First-principles data

With harmonic transition-state theory on optB88-vdW//rev-vdW-DF2, we obtain for the reaction Ru(dmbd)(CO)3* → Ru(dmbd)(CO)2* + CO* on Ru(10-15) precovered with 11.8 H per nm² (1.69 nm² cell, dmbd: 2,3-dimethylbutadiene) (remark: the same calculation in rev-vdW-DF2 missed its lab check on clean surfaces' barriers; may be too fast, as any rise to the separated fragments isn't counted) a log10 of the reaction probability per collision from the gas (300 °C, if the layer doesn't block it) of 0.0.
With harmonic transition-state theory on optB88-vdW//rev-vdW-DF2, we obtain for H abstraction from CH$_{3}$OH* forming CH$_{2}$OH* and H* on Ir(211) functionalized with 1.6 acac per nm² (1.82 nm² cell, acac: acetylacetonate) (remark: the same calculation in rev-vdW-DF2 missed its lab check on clean surfaces' barriers; the layer has a lower arrangement that the search missed; the layer rearranges into a higher form than its reference, and a lower one may exist; the search may have missed a lower arrangement of the layer; any barrier to entering the layer is left out) a log10 of the reaction probability per collision from the gas (300 °C, if the layer doesn't block it) of -0.6.
With harmonic transition-state theory on r²SCAN+rVV10//rev-vdW-DF2, we obtain for the reaction Rh(C2H4)2(Cp)* → Rh(C2H4)(Cp)* + C2H4* on Rh(111) precovered with 12.7 H per nm² (1.57 nm² cell) (remark: the same calculation in rev-vdW-DF2 missed its lab check on clean surfaces' barriers; any barrier to entering the layer is left out; only an estimate, as no saddle converged; the slab's lower magnetic state isn't used; may be too fast, as any rise to the separated fragments isn't counted) a log10 of the reaction probability per collision from the gas (300 °C, if the layer doesn't block it) of -1.7.
With harmonic transition-state theory on rev-vdW-DF2, we obtain for the reaction MoO2Cl2* → MoO2Cl* + Cl* on Si-terminated Mo3Si(110) precovered with 11.8 O per nm² (1.35 nm² cell) (remark: this method missed its lab check on clean surfaces' barriers; the layer has a lower arrangement that the search missed; the surface itself rearranges; the layer rearranges into a higher form than its reference, and a lower one may exist; any barrier to entering the layer is left out) a log10 of the reaction probability per collision from the gas (300 °C, if the layer doesn't block it) of -0.5.
With harmonic transition-state theory on RPBE//rev-vdW-DF2, we obtain for the reaction Ni(EtCp)2* → Ni(cyclo[C(CHCH3)CHCHCHCH])(EtCp)* + H* on Al/Ni-terminated NiAl(110) precovered with 1.8 CH3CH(CH2)CH3 per nm² (slab cell with a surface area of 1.64 nm²) (remark: any barrier to entering the layer is left out; may be too fast, as any rise to the separated fragments isn't counted) a log10 of the reaction probability per collision from the gas (300 °C, if the layer doesn't block it) of -16.1.
Calculations on SiHCl$_{3}$* → SiCl$_{3}$* + H*, Co/Si-terminated CoSi(100), 2.6 acac nm⁻² precoverage (1.56 nm² cell, acac: acetylacetonate) with harmonic transition-state theory on RPBE//rev-vdW-DF2 (remark: a lower path may have been missed; DFT didn't follow the whole path; may be too fast, as any rise to the separated fragments isn't counted) yield a log10 of the reaction probability per collision from the gas (300 °C, if the layer doesn't block it) of -18.7.
With harmonic transition-state theory on RPBE//rev-vdW-DF2, we obtain for the elementary step TaBr$_{5}$* → TaBr$_{4}$* + Br* on the Al-terminated (110) surface of Al$_{3}$Ta at a preadsorbed Al coverage of 17.2 nm⁻² (slab cell with a surface area of 1.4 nm²) (remark: the saddle has no imaginary mode on a rigid slab; may be too fast, as any rise to the separated fragments isn't counted) a log10 of the reaction probability per collision from the gas (300 °C) of -9.0.
With harmonic transition-state theory on r²SCAN+rVV10//rev-vdW-DF2, we obtain for the CH$_{3}$CH(CH$_{3}$)O ligand dissociation Ti(CH$_{3}$CH(CH$_{3}$)O)4* → Ti(CH$_{3}$CH(CH$_{3}$)O)3* + CH$_{3}$CH(CH$_{3}$)O* on the Si-terminated (111) surface of C54 TiSi$_{2}$ at an H precoverage of 13.2 nm⁻² (slab cell with a surface area of 1.82 nm²) (remark: the same calculation in rev-vdW-DF2 missed its lab check on clean surfaces' barriers; the layer has a lower arrangement that the search missed; the saddle has no imaginary mode on a rigid slab; the surface itself rearranges; the search may have missed a lower arrangement of the layer; may include a further rebuilding of the surface; any barrier to entering the layer is left out; may be too fast, as any rise to the separated fragments isn't counted) a log10 of the reaction probability per collision from the gas (300 °C, if the layer doesn't block it) of -5.5.
Calculations on SiCl$_{4}$* dissociation to SiCl$_{3}$* + Cl* on the (111) face of Si-terminated NiSi$_{2}$ carrying 5.2 CH$_{2}$CHCH$_{2}$ per nm² (slab cell with a surface area of 1.15 nm²) with harmonic transition-state theory on rev-vdW-DF2 (remark: this method missed its lab check on clean surfaces' barriers; the layer has a lower arrangement that the search missed; the surface itself rearranges; the search may have missed a lower arrangement of the layer; the barrier may be too low, as DFT didn't follow the whole path; may be too fast, as any rise to the separated fragments isn't counted) yield a log10 of the reaction probability per collision from the gas (300 °C, if the layer doesn't block it) of -18.1.
With harmonic transition-state theory on rev-vdW-DF2, we obtain for the reaction Mo(CH2CHCH2)Cp(CO)2* → MoCp(CO)2* + CH2CHCH2* on Mo(321) precovered with 1.8 (Cp) per nm² (slab cell with a surface area of 1.67 nm²) (remark: this method missed its lab check on clean surfaces' barriers; the barrier may be far too high, as the path may not begin at the reactant's lowest pose; DFT didn't follow the whole path; may be too fast, as any rise to the separated fragments isn't counted) a log10 of the reaction probability per collision from the gas (300 °C, if the layer doesn't block it) of 0.0.
With harmonic transition-state theory on rev-vdW-DF2, we obtain for the reaction SiH3N(CH3)2* → N(CH3)2* + SiH3* on Ru/Si-terminated CsCl-type RuSi(110) precovered with 12.3 F per nm² (0.97 nm² cell) (remark: this method missed its lab check on clean surfaces' barriers; the layer has a lower arrangement that the search missed; the surface itself rearranges; counts from the reactant's rearranged layer; the top may be too high, as its layer is in a higher form than the reactant's; may include a further rebuilding of the surface; only an estimate, as no saddle converged; may be too fast, as any rise to the separated fragments isn't counted) a log10 of the reaction probability per collision from the gas (300 °C, if the layer doesn't block it) of -48.0.
Calculations on the reaction Si2H6* → 2 SiH3* on Ni/Si-terminated NiSi(111) precovered with 8.6 CO per nm² (1.16 nm² cell) with harmonic transition-state theory on RPBE//rev-vdW-DF2 (remark: the saddle has no imaginary mode on a rigid slab; the surface itself rearranges; the layer rearranges into a higher form than its reference, and a lower one may exist; DFT didn't follow the whole path) yield a log10 of the reaction probability per collision from the gas (300 °C, if the layer doesn't block it) of -35.7.
Calculations on the reaction Al(CH3)3* → Al(CH3)2* + CH3* on Al/Sc-terminated Al3Sc(111) precovered with 2.5 (MeCp) per nm² (slab cell with a surface area of 2.03 nm²) with harmonic transition-state theory on optB88-vdW//rev-vdW-DF2 (remark: the same calculation in rev-vdW-DF2 missed its lab check on clean surfaces' barriers; the surface itself rearranges; the layer rearranges into a higher form than its reference, and a lower one may exist; may include a further rebuilding of the surface; any barrier to entering the layer is left out) yield a log10 of the reaction probability per collision from the gas (300 °C, if the layer doesn't block it) of -5.0.
Calculations on the reaction RhCl(CO)2* → RhCl(CO)* + CO* on Si-terminated MnP-type RhSi(011) (axes b < a < c) precovered with 12.6 H per nm² (1.58 nm² cell) with harmonic transition-state theory on r²SCAN+rVV10//rev-vdW-DF2 (remark: the same calculation in rev-vdW-DF2 missed its lab check on clean surfaces' barriers; the barrier may be too high, as the path starts above the reactants' lowest state; the saddle has no imaginary mode on a rigid slab; the layer rearranges into a higher form than its reference, and a lower one may exist; may be too fast, as any rise to the separated fragments isn't counted) yield a log10 of the reaction probability per collision from the gas (300 °C, if the layer doesn't block it) of 0.0.
Calculations on SiH$_{2}$Cl$_{2}$* dissociation to SiH$_{2}$Cl* + Cl* on the (10$\bar{1}$2) face of Si-terminated NbSi$_{2}$ carrying 7.8 CH$_{3}$ per nm² (slab cell with a surface area of 1.53 nm²) with harmonic transition-state theory on optB88-vdW//rev-vdW-DF2 (remark: the same calculation in rev-vdW-DF2 missed its lab check on clean surfaces' barriers; the surface itself rearranges; the layer rearranges into a higher form than its reference, and a lower one may exist; may include a further rebuilding of the surface; any barrier to entering the layer is left out) yield a log10 of the reaction probability per collision from the gas (300 °C, if the layer doesn't block it) of -11.3.
With harmonic transition-state theory on RPBE//rev-vdW-DF2, we obtain for the reaction Al(CH3)2Cl* → Al(CH3)2* + Cl* on Al-terminated θ-CuAl2(001) precovered with 2.2 hfac per nm² (1.83 nm² cell, hfac: hexafluoroacetylacetonate) (remark: the layer has a lower arrangement that the search missed; the surface itself rearranges; counts from the reactant's rearranged layer; the top may be too high, as its layer is in a higher form than the reactant's; the search may have missed a lower arrangement of the layer; any barrier to entering the layer is left out; may be too fast, as any rise to the separated fragments isn't counted) a log10 of the reaction probability per collision from the gas (300 °C, if the layer doesn't block it) of -19.5.
Calculations on the reaction CH4* → CH3* + H* on Si-terminated tetragonal MoSi2(112) precovered with 6.5 CH3 per nm² (slab cell with a surface area of 1.24 nm²) with harmonic transition-state theory on rev-vdW-DF2 (remark: this method missed its lab check on clean surfaces' barriers; the layer has a lower arrangement that the search missed; the surface itself rearranges; may include a further rebuilding of the surface) yield a log10 of the reaction probability per collision from the gas (300 °C, if the layer doesn't block it) of -18.7.
Calculations on AlI* dissociation to Al* + I* on P-precovered (7.9 nm⁻²) Al/Rh-terminated RhAl(110) (slab cell with a surface area of 1.01 nm²) with harmonic transition-state theory on r²SCAN+rVV10//rev-vdW-DF2 (remark: the same calculation in rev-vdW-DF2 missed its lab check on clean surfaces' barriers; the layer has a lower arrangement that the search missed; the surface itself rearranges; counts from the reactant's rearranged layer; the search may have missed a lower arrangement of the layer) yield a log10 of the reaction probability per collision from the gas (300 °C) of 0.0.